Calculated properties

Formula  Case  Method  Remark  Result
gaseous tetraisopropoxohafnium (Hf(OiPr)4)  Hf atom (bonded to 4 O), isolated, in vacuum  r2SCAN ΔSCF on r2SCAN+rVV10 geometries  its lab check passed, but lacked some of these elements; less sure for a transition metal in a compound  XPS chemical shift of Hf 4f7/2 vs. Hf bonded to 4 Cl in HfCl4(g) -3.06 eV; initial-state term of ΔEB(Hf 4f7/2) relative to Hf attached to 4 Cl in HfCl4 gas -3.10 eV; final-state term of ΔBE(Hf 4f7/2) vs. gas-phase HfCl4 (reference Hf bonded to 4 Cl) 0.04 eV
HfO2(-111) (monoclinic, hydroxylated, 2.3 terminal OH nm⁻² + 2.3 bridging OH nm⁻²)  surface Hf atom (bonded to 6 O, and to Cl of the adsorbate; 1.9 Å below the adsorbate-free surface's top heavy atom; one of 2 alike) beside intact adsorbed MoOCl4, adsorbed at an areal density of 0.76/nm²  PBEsol ΔSCF on r2SCAN+rVV10 geometries  its lab check passed, but had no case like this; partly dissociated, with a bond stretched by over 18%; a bond of the surface opens; less sure for a transition metal in a compound  binding energy offset of the hafnium 4f7/2 photoemission peak from the substrate's own peak -0.08 eV
bare W(110)  Hf atom (bonded to 4 I, and to 4 W of the surface) of intact adsorbed HfI4, coverage 0.88 per nm²  RPBE ΔSCF on r2SCAN+rVV10 geometries  not checked against measurements; partly dissociated, with a bond stretched by over 18%; less sure for a transition metal in a compound  EB(Hf 4f7/2) + Φ(adsorbate-free surface) − EB(Hf 4f7/2 of Hf bonded to 4 I in gas-phase HfI4) -3.29 eV
α-cristobalite SiO2(101) with 4.9 single silanols per nm²  Hf atom (in C9H17HfN2O3; bonded to 2 N and C, and to 2 O of the surface) of the adsorbed product of the step O-Hf(C5H5)(NMe2)2* + O3 → O-Hf(NMe2)2(C5H5O3)* (earlier: HfCp(NMe2)3 binds at O-H and loses NMe2 as HNMe2), coverage 0.61 per nm²  HSE06 ΔSCF on r2SCAN+rVV10 geometries  not checked against measurements; the product may have lower forms; less sure for a transition metal in a compound  Hf 4f7/2 XPS chemical shift relative to hafnium bonded to 3 N and 5 C in gaseous cyclopentadienyl tris(dimethylamino)hafnium 1.07 eV
GaAs(110), with one OH on each top Ga and one H on each top As  Hf atom (in C6H18HfN3; bonded to 3 N, and to O of the surface) of the adsorbed product of the step O-H* + Hf(NMe2)4 → O-Hf(NMe2)3* + HNMe2, coverage 0.74 per nm²  r2SCAN ΔSCF on r2SCAN+rVV10 geometries  not checked against measurements; the surface is metastable, as it has a lower form; the product may have lower forms; less sure for a transition metal in a compound  Hf 4f7/2 binding energy shift relative to Hf bonded to 4 N in gas-phase Hf(NMe2)4 -0.32 eV; initial-state part of the Hf 4f7/2 shift (relative to Hf bonded to 4 N in gaseous Hf(NMe2)4) 0.64 eV; final-state (screening) part of the Hf 4f7/2 shift (relative to Hf bonded to 4 N in gaseous Hf(NMe2)4) -0.96 eV
AlN(10-10) with one NH2 adsorbed at each top-layer Al site and one H at each top-layer N site  Hf atom (in H4HfN2; bonded to 2 N, and to 3 N of the surface) of the adsorbed product of the step N-H* + N-Hf(NH2)3* → (N)2Hf(NH2)2* + NH3 (earlier: HfCl4 binds at N-H and loses Cl as HCl, then NH3 replaces the grafted group's Cl with NH2, releasing HCl (three times)), adsorbed at an areal density of 1.08/nm²  HSE06 ΔSCF on r2SCAN+rVV10 geometries  not checked against measurements; the product may have lower forms; less sure for a transition metal in a compound  XPS chemical shift of Hf 4f7/2 vs. Hf bonded to 4 Cl in HfCl4(g) -4.22 eV
0.25 ML O(hcp)/Ru(0001)-(2×2)  Hf atom (bonded to 4 O, and to O and Ru of the surface) of intact adsorbed Hf(OMe)4, adsorbed at an areal density of 0.99/nm²  RPBE ΔSCF on r2SCAN+rVV10 geometries  not checked against measurements; less sure for a transition metal in a compound  core-level Hf 4f7/2 binding-energy shift (relative to Hf bonded to 4 O in gaseous Hf(OMe)4, after adding the adsorbate-free surface's work function) -0.85 eV
bare Co(0001) slab  Hf atom (bonded to 4 Cl, and to 3 Co of the surface) of intact adsorbed HfCl4, adsorbed at an areal density of 1.19/nm²  PBEsol ΔSCF on r2SCAN+rVV10 geometries  not checked against measurements; about the mean of a spin-split line; less sure for a transition metal in a compound  EB(Hf 4f7/2) + Φ(adsorbate-free surface) − EB(Hf 4f7/2 of Hf bonded to 4 Cl in gas-phase HfCl4) -3.38 eV
bare, unpassivated (-111) surface of the monoclinic polymorph of ZrO2  Hf atom (in C6H18HfN3; bonded to 3 N, and to 3 O of the surface) of the adsorbed product of the step Hf(NMe2)4 → Hf(NMe2)3* + NMe2*, adsorbed at an areal density of 0.75/nm²  PBEsol ΔSCF on r2SCAN+rVV10 geometries  not checked against measurements; the product may have lower forms; less sure for a transition metal in a compound  Hf 4f7/2 binding energy shift relative to Hf bonded to 4 N in gas-phase Hf(NMe2)4 0.70 eV
Si-terminated bare CoSi2(111) surface (outermost trilayer Si-Co-Si)  Hf atom (bonded to 4 Cl, and to Co and 2 Si of the surface) of intact adsorbed HfCl4, adsorbed at an areal density of 0.91/nm²  PBEsol ΔSCF on r2SCAN+rVV10 geometries  not checked against measurements; at best metastable, as a reacted form is lower; less sure for a transition metal in a compound  EB(Hf 4f7/2) + Φ(adsorbate-free surface) − EB(Hf 4f7/2 of Hf bonded to 4 Cl in gas-phase HfCl4) -2.89 eV
β-Si3N4(0001) with 6.0 NH2 and 6.0 NH per nm²  Hf atom (in C6H18HfN3; bonded to 3 N, and to 2 N of the surface) of the adsorbed product of the step N-Hf(NEtMe)3* + NH3 → N-Hf(NH2)(NEtMe)2* + HNEtMe (earlier: Hf(NEtMe)4 binds at N-H and loses NEtMe as HNEtMe), coverage 0.67 per nm²  PBEsol ΔSCF on r2SCAN+rVV10 geometries  not checked against measurements; the product may have lower forms; less sure for a transition metal in a compound  Hf 4f7/2 binding energy minus that of Hf coordinated to 4 N in gas-phase TEMAHf -1.03 eV
bare a-Al2O3  Hf atom (in Cl3Hf; bonded to 3 Cl, and to 2 O of the surface) of reacted HfCl4 (split into Cl3Hf (on Al and O) and Cl (on Al)), adsorbed at an areal density of 0.90/nm²  HSE06 ΔSCF on r2SCAN+rVV10 geometries  not checked against measurements; one small patch, and a learned potential made the glass; other products may be lower; less sure for a transition metal in a compound  XPS chemical shift of Hf 4f7/2 vs. Hf bonded to 4 Cl in HfCl4(g) -0.74 eV
Mo(110), with half a layer of O in threefold hollows (2×1)  Hf atom (in C9H17HfN2; bonded to 2 N and 5 C, and to 2 O of the surface) of reacted HfCp(NMe2)3 (split into C9H17HfN2 (on Mo and O) and C2H6N (on Mo)), coverage 0.89 per nm²  PBEsol ΔSCF on r2SCAN+rVV10 geometries  not checked against measurements; other products may be lower; less sure for a transition metal in a compound  core-level Hf 4f7/2 binding-energy shift (relative to Hf bonded to 3 N and 5 C in gaseous HfCp(NMe2)3, after adding the adsorbate-free surface's work function) 0.71 eV
Si(100)-(2×1), with one H on each dimer atom  Hf atom (bonded to 4 Cl and H) of intact adsorbed HfCl4, coverage 0.85 per nm²  r2SCAN ΔSCF on r2SCAN+rVV10 geometries  not checked against measurements; less sure, as electrons probably drifted into a level that the hole pulls down; less sure for a transition metal in a compound  XPS chemical shift of Hf 4f7/2 vs. Hf bonded to 4 Cl in HfCl4(g) -1.80 eV; final-state term of ΔBE(Hf 4f7/2) vs. gas-phase HfCl4 (reference Hf bonded to 4 Cl) -1.47 eV